amorphous SiO2 with 4.1 OH per nm², tricarbonyl(trimethylenemethane)ruthenium adsorbed on a full inhibitor layer of HCOOH (bound by HCOOH + OH* → CHO2* + H2O; 4.1 per nm²), less one molecule per cell,, 1.45 nm² cell, gas at 10 Pa
functional: transition-state theory on optB88-vdW//r2SCAN+rVV10
remark: not checked against measurements; one patch of a glass that a learned potential made; the slab has a lower form; with estimated vibrations
log₁₀ of the equilibrium fractional surface coverage of the undissociated molecule at 250 °C, reactions excluded: -7.4

bare Ru(0001) surface, bis(ethylcyclopentadienyl)ruthenium adsorbed on a full inhibitor layer of ethanethiol (bound by EtSH → C2H5S* + ½ H2; 6.3 per nm²), less one molecule per cell,, 10 Pa gas pressure, 1.57 nm² cell
functional: transition-state theory on r2SCAN+rVV10
remark: not checked against measurements; with estimated vibrations
log₁₀ of the equilibrium fractional surface coverage of the undissociated molecule at 250 °C, reactions excluded: -8.9

amorphous Si3N4 with 4.3 NH2 and 4.3 NH per nm², MoCl5 adsorbed on a full inhibitor layer of butylamine (bound by BuNH2 → C4H11N*; 1.7 per nm²), 1.16 nm² cell, gas at 10 Pa
functional: transition-state theory on optB88-vdW//r2SCAN+rVV10
remark: not checked against measurements; one patch of a glass that a learned potential made; the slab has a lower form; with estimated vibrations
log₁₀ of the equilibrium fractional surface coverage of the undissociated molecule at 400 °C, reactions excluded: 0.0

amorphous TiO2 with 4.1 OH per nm², carrying the product of O-H* + Ru(PhEt)(Et-chd) → O-Ru(PhEt)(Et-chd·H)*, H2 adsorbed, 1.46 nm² cell, gas at 10 Pa
functional: transition-state theory on HSE06-D3(BJ)//r2SCAN+rVV10
remark: not checked against measurements; one patch of a glass that a learned potential made; the precursor's own reaction is doubtful
log₁₀ of the equilibrium fractional surface coverage of the undissociated molecule at 250 °C, reactions excluded: -7.1

hydroxylated ZrO2(-111) in the monoclinic phase, with 4.5 bridging OH/nm², HfCl4 adsorbed on a full inhibitor layer of acetylacetone (enol) (bound by Hacac + OH* → C5H7O2* + H2O; 3.0 per nm²), less one molecule per cell,, 10 Pa gas pressure, 1.33 nm² cell
functional: transition-state theory on HSE06-D3(BJ)//r2SCAN+rVV10
remark: not checked against measurements; the reference layer relaxed to a lower form; with estimated vibrations
log₁₀ of the equilibrium fractional surface coverage of the undissociated molecule at 250 °C, reactions excluded: 0.0

bare Cu(111), (cyclopentadienyl)tris(dimethylamido)hafnium adsorbed on a full inhibitor layer of 3-hexyne (bound by hexyne → C6H9* + ½ H2; 2.7 per nm²), 1.48 nm² cell, gas at 10 Pa
functional: transition-state theory on rev-vdW-DF2//r2SCAN+rVV10
remark: not checked against measurements; the inhibitors move aside, over an unknown barrier; with estimated vibrations
log₁₀ of the equilibrium fractional surface coverage of the undissociated molecule at 250 °C, reactions excluded: -9.2

H-terminated Si(100)-(2×1), one H per surface dimer atom, GeCl4 adsorbed, 10 Pa gas pressure, 1.18 nm² cell
functional: transition-state theory on optB88-vdW//r2SCAN+rVV10
remark: not checked against measurements
log₁₀ of the equilibrium fractional surface coverage of the undissociated molecule at 250 °C, reactions excluded: -8.3

amorphous Al2O3 surface bearing 7.2 OH groups per nm², MoO2Cl2 adsorbed on a full inhibitor layer of (diethylamino)trimethylsilane (bound by SiMe3(NEt2) + H* → SiC3H9* + C4H11N; 2.7 per nm²), 10 Pa gas pressure, 1.11 nm² cell
functional: transition-state theory on HSE06-D3(BJ)//r2SCAN+rVV10
remark: not checked against measurements; one patch of a glass that a learned potential made; the slab has a lower form; with estimated vibrations
log₁₀ of the equilibrium fractional surface coverage of the undissociated molecule at 400 °C, reactions excluded: -9.2

amorphous HfO2 with 6.7 OH per nm², HfCl4 adsorbed on a full inhibitor layer of trimethoxy(phenyl)silane (bound by SiPh(OMe)3 + H* → SiC8H11O2* + CH4O; 2.5 per nm²), less one molecule per cell,, 1.19 nm² cell, gas at 10 Pa
functional: transition-state theory on r2SCAN+rVV10
remark: not checked against measurements; one patch of a glass that a learned potential made; the reference layer relaxed to a lower form; with estimated vibrations
log₁₀ of the equilibrium fractional surface coverage of the undissociated molecule at 250 °C, reactions excluded: 0.0

model native oxide of Mo: a-MoO3, 4.1 OH nm⁻², bis(acetylacetonato)dicarbonylruthenium adsorbed, 10 Pa gas pressure, 1.46 nm² cell
functional: transition-state theory on rev-vdW-DF2//r2SCAN+rVV10
remark: not checked against measurements; one patch of a glass that a learned potential made
log₁₀ of the equilibrium fractional surface coverage of the undissociated molecule at 250 °C, reactions excluded: -6.4

AlN(0001), with NH2 on three in four of the top Al atoms and NH3 on the rest, butanal adsorbed, 1.00 nm² cell, gas at 10 Pa
functional: transition-state theory on r2SCAN+rVV10
remark: not checked against measurements; a lower, reacted state exists; the polar slab has an unscreened field
log₁₀ of the equilibrium fractional surface coverage of the undissociated molecule at 250 °C, reactions excluded: -8.2

bare W(110) surface, tetrakis(dimethylamido)hafnium adsorbed on a full inhibitor layer of 1-hexyne (bound by BuCCH → C6H9* + ½ H2; 5.4 per nm²), less one molecule per cell,, 10 Pa gas pressure, 1.48 nm² cell
functional: transition-state theory on optB88-vdW//r2SCAN+rVV10
remark: not checked against measurements; with estimated vibrations
log₁₀ of the equilibrium fractional surface coverage of the undissociated molecule at 250 °C, reactions excluded: -8.8